Computed values

Crystal, Symmetry, Case, Functional, Remark, Result
ordered Hf0.5Zr0.5O2, Pc, "N–N defect pair (N_O–N_O), polar orthorhombic phase, Hf and Zr in alternate (001) planes, charge -1, spin 1/2, on the O site with 2 Hf and 1 Zr at a mean 2.11 Å and the O site with 2 Hf and 2 Zr at a mean 2.19 Å, about C1 symmetry, nucleus: N with 2 Hf at 2.10 to 2.17 Å and 1 Zr at 2.21 Å, part of the defect and with the most spin", DD-PBE0 on HSE06 geometries, this charge is never the stable one, isotropic ¹⁴N hyperfine coupling a 17.9 MHz; axial ¹⁴N hyperfine coupling b (A∥ = a + 2b) 35.8 MHz; quadrupole coupling eQVzz/h of ¹⁴N 5.86 MHz; net spin on the atom (in its Voronoi cell) 0.806 electrons
GaN, -, "Fe–Mg defect pair (Fe_Ga–Mg_Ga), charge -1, spin 5/2, about Cs symmetry, nucleus: N with 3 Ga at 1.94 Å and 1 Fe at 1.98 Å, 1.98 Å from the atom with the most spin, mean of 2 alike", DD-PBE0 on HSE06 geometries, -, isotropic ¹⁴N hyperfine coupling a 4.79 MHz; axial ¹⁴N hyperfine coupling b (A∥ = a + 2b) 1.02 MHz; quadrupole coupling eQVzz/h of ¹⁴N -0.85 MHz; net spin on the atom (in its Voronoi cell) 0.164 electrons
AlN, -, "Y–N defect pair (Y_Al–N_i), charge 0, spin 1/2, about Cs symmetry, nucleus: N with 4 Al at 1.85 to 1.91 Å, 2.72 Å from the atom with the most spin, mean of 2 alike", HSE06, -, isotropic ¹⁴N hyperfine coupling a 1.47 MHz; axial ¹⁴N hyperfine coupling b (A∥ = a + 2b) 0.67 MHz; quadrupole coupling eQVzz/h of ¹⁴N -0.71 MHz; field-gradient asymmetry η 0.46; net spin on the atom (in its Voronoi cell) 0.010 electrons; net s spin on the atom (in its PAW sphere) 0.001 electrons
beta-Si3N4, P63/m, "Si-site Hg (Hg_Si), charge -1, spin 1/2, about Cs symmetry, nucleus: N with 3 Si at 1.73 to 1.74 Å, 2.58 Å from the atom with the most spin", PBEsol on HSE06 geometries, -, isotropic ¹⁴N hyperfine coupling a 6.47 MHz; axial ¹⁴N hyperfine coupling b (A∥ = a + 2b) 4.15 MHz; quadrupole coupling eQVzz/h of ¹⁴N -1.69 MHz; net spin on the atom (in its Voronoi cell) 0.080 electrons
rutile GeO2, P42/mnm, "N–N defect pair (N_O–N_O), charge +1, spin 1/2, about C1 symmetry, nucleus: N with 1 N at 1.44 Å and 2 Ge at 1.92 to 1.93 Å, part of the defect and with the most spin", r2SCAN on HSE06 geometries, this charge is never the stable one; in a test radical the isotropic part was over 25% off the all-electron value, isotropic ¹⁴N hyperfine coupling a 59.0 MHz; axial ¹⁴N hyperfine coupling b (A∥ = a + 2b) 37.1 MHz
BN, F-43m, "C on B's site next to S on N's site, charge +1, spin 1/2, about C3v symmetry, nucleus: N with 4 B at 1.53 to 1.58 Å, 4.39 Å from the atom with the most spin, mean of 3 alike", PBEsol on HSE06 geometries, -, isotropic ¹⁴N hyperfine coupling a 2.93 MHz; axial ¹⁴N hyperfine coupling b (A∥ = a + 2b) 0.39 MHz; net spin on the atom (in its Voronoi cell) 0.009 electrons
bixbyite In2O3, Ia-3, "interstitial N, charge +2, spin 1/2, about C1 symmetry, nucleus: N with 2 O at 1.34 Å and 1 In at 2.29 Å, part of the defect and with the most spin", r2SCAN on HSE06 geometries, in a test radical the isotropic part was over 25% off the all-electron value, isotropic ¹⁴N hyperfine coupling a 57.0 MHz; axial ¹⁴N hyperfine coupling b (A∥ = a + 2b) 39.6 MHz
sinoite (Si2N2O), -, "Si-site Sc (Sc_Si), charge 0, spin 1/2, about C1 symmetry, nucleus: N with 2 Si at 1.66 to 1.68 Å and 1 Sc at 1.99 Å, 3.04 Å from the atom with the most spin", r2SCAN on HSE06 geometries, in a test radical the isotropic part was over 25% off the all-electron value, isotropic ¹⁴N hyperfine coupling a 7.01 MHz; axial ¹⁴N hyperfine coupling b (A∥ = a + 2b) 3.05 MHz
alpha-Al2O3, R-3c, "Mg–N defect pair (Mg_Al–N_O), charge 0, spin 1, about C1 symmetry, nucleus: N with 3 Al at 1.91 to 2.25 Å and 1 Mg at 2.30 Å, part of the defect and with the most spin", r2SCAN on HSE06 geometries, in a test radical the isotropic part was over 25% off the all-electron value, isotropic ¹⁴N hyperfine coupling a 37.5 MHz; axial ¹⁴N hyperfine coupling b (A∥ = a + 2b) -19.6 MHz